Formula & Symmetry & Case & experiment & Method & Remark & Result \\
\hline
Y$_6$CoNiTe$_2$ & Pm & - & - & PBEsol+DMFT & - & maximum long-time d-shell magnetic moment in the paramagnetic phase 0.127 Bohr magnetons; largest instantaneous d-electron local moment 1.442 Bohr magnetons; m*/m$_{band}$ 1.064 \\
LiSbS & P2$_1$/m & - & - & N12 & - & cell volume per atom 22.8 Å³ per atom \\
BeCdSe$_2$ (010) surface & Pmc2$_1$ & 7.0 Å thick film & - & HSE12s & - & calculated lowest direct band-gap energy E$_{dir}$ 2.885 eV \\
ordered AlP$_{0.875}$As$_{0.125}$ & Amm2 & As$_{\mathrm{i}}^{0}$, 32 atoms/cell & - & HSE & - & calculated gap between the highest occupied and lowest unoccupied levels 0.000 eV \\
ordered In$_{0.5}$Ga$_{0.5}$P & R3m & P$_{\mathrm{In}}^{0}$ (site 1 of 4), 48 atoms/cell & undoped In0.5Ga0.5P (phase not stated): band gap 1.86 eV (lattice-matched to GaAs; varies with ordering) & HSE & doubtful & calculated widest band gap in the vicinity of the Fermi level 0.442 eV \\
Au2SeSO8 & P-4 & - & - & GGA-PBEsol & - & cell volume per atom 14.2 Å³ per atom \\
Hf$_6$VBi$_2$ & P31m & Cd$_{\mathrm{Bi}}$, 1-in-6 replacement & - & r2SCAN+SOC & - & DOS within ~0.4 eV of E$_F$ 0.744 states/eV per atom \\
Au$_2$In$_2$SnBi & R3m & In$_{\mathrm{Au}}^{0}$ (next to 1 Bi, 6 In and 1 Sn), 24 atoms/cell & - & r²SCAN & - & DOS within ~0.4 eV of E$_F$ 0.395 states/eV per atom \\
Ca$_5$PdAu$_4$ & P4/mmm & - & - & HSE & doubtful & DOS within ~0.2 eV of E$_F$ 0.532 states/eV per atom \\
tantalum(IV) selenide (TaSe$_2$) & R$\bar{3}$m & two-dimensional structure, 1-layer & - & vdW-DF2 & - & heat of formation -0.65 eV per atom \\
IrCo$_3$Ni$_2$ & P3m1 & - & - & PET-OMat-S (machine-learned potential) & without LO-TO splitting & top zone-centre optical mode 290 cm-1 \\
ZrSeTe & Cm & two-dimensional structure, 1-layer & - & HSE06+D3(BJ) & - & calculated bandgap 0.29 eV \\
Sr$_2$PdIn$_2$Sn$_4$ & I4/mmm & - & - & r2SCAN+SOC & - & DOS within ~0.4 eV of E$_F$ 0.466 states/eV per atom \\
CoFe$_2$Se$_4$ (010) surface & C2/m & 8.7 Å thick film & - & BEEF-vdW & - & DOS within ~0.2 eV of E$_F$ 0.702 states/eV per atom; spin polarisation in the vicinity of the Fermi level -29.16 %; largest atomic spin magnetic moment 1.854 Bohr magnetons \\
ordered Hf$_{0.75}$Zr$_{0.25}$O$_2$ & C2/m & - & - & HSE & - & calculated widest band gap in the vicinity of the Fermi level 5.476 eV; calculated gap between the highest occupied and lowest unoccupied levels 5.476 eV \\
Ca3Pd2Ag & P4/mmm & neutral Ag vacancy, 24-atom cell & - & mBEEF & - & DOS within ~0.4 eV of E$_F$ 0.385 states/eV per atom \\
Sn$_2$GeS$_2$Se$_4$ & C2/m & Bi$_{\mathrm{Sn}}$, 1-in-6 replacement & - & HSE06+D3(BJ) & doubtful: it includes the strain energy of another functional's geometry & substitution energy E$_{sub}$ 1.53 eV \\
Ca3Mg4Sc & P4/mmm & (110) surface, 10.7 Å film & - & r²SCAN & - & surface energy γ 0.72 J m-2 \\
Ta2Nb3CN4 & P-6m2 & Mo substituting for Nb (site 2 of 2), 1 in 12 & - & r2SCAN+rVV10 & - & DOS within ~0.4 eV of E$_F$ 0.237 states/eV per atom \\
WC-type MoN & P-6m2 & Sc substituting for Mo, 25% Sc & - & HSE12s & - & DOS within ~0.4 eV of E$_F$ 0.192 states/eV per atom \\
CsCuZnSe2 & Cmme & - & - & optB88-vdW & doubtful: it includes the strain energy of another functional's geometry & heat of formation -0.77 eV per atom \\
Sc$_2$Pd$_9$Te & P4/mmm & P$_{\mathrm{Te}}$, 1-in-4 replacement & - & HSE & doubtful: it includes the strain energy of another functional's geometry & substitution energy E$_{sub}$ -0.37 eV \\
BaInTaO5 & C2/c & neutral Ba vacancy, 32-atom cell, from the pure elements & - & r²SCAN & - & defect formation enthalpy ΔH$_f$ 10.12 eV \\
Hf4AlC2Se & P-6m2 & neutral Se vacancy, 32-atom cell, from the pure elements & - & MS-PBEl & doubtful: it includes the strain energy of another functional's geometry & defect formation enthalpy ΔH$_f$ 3.38 eV \\
PtIn$_2$ & - & (101)-oriented film, ca. 11 Å thick, outermost indium exchanged for cadmium & - & HSE12 & - & DOS within ~0.2 eV of E$_F$ 0.382 states/eV per atom \\
ScNb2Si2 & P4/mbm & (100) surface, 13.7 Å film & - & BEEF-vdW & - & vacuum work function 4.09 eV \\
In7GaSe5S3 & Pm & sheet, 1 layer & - & HISS & - & calculated bandgap 2.80 eV \\
BaZn$_5$ & Cmcm & Au$_{\mathrm{Zn}}$ (site 2 of 3), 1-in-20 replacement & - & GGA-PBEsol & - & substitution energy E$_{sub}$ -0.51 eV \\
Mg$_3$PtPd & Cmcm & - & - & OFR2 & doubtful: it includes the strain energy of another functional's geometry & heat of formation -0.64 eV per atom \\
Ti$_2$CuAl$_4$ (11$\bar{2}$0) surface & R3m & 4.2 Å thick film & - & HSE12 & - & calculated bandgap 0.00 eV \\
NiCuAl3 & R3m & neutral Al vacancy (next to 6 Al, 3 Cu and 3 Ni), 35-atom cell, from the pure elements & - & N12 & doubtful: it includes the strain energy of another functional's geometry & defect formation enthalpy ΔH$_f$ 1.70 eV \\
Pd5Sn & R32 & - & - & AM05 & - & DOS within ~0.4 eV of E$_F$ 0.792 states/eV per atom \\